Computed values

When a P atom (bonded to 3 O and C) of intact adsorbed BuPO3H2 on amorphous SiO2 with 4.1 F per nm² (coverage 0.69 per nm²) is calculated with PBEsol ΔSCF on r2SCAN+rVV10 geometries (remark: not checked against measurements; one small patch, and a learned potential made the glass; the surface is metastable, as it has a lower form), the core-level P 2p3/2 binding-energy shift (relative to P bonded to 3 O and C in gaseous BuPO3H2) is 1.53 eV.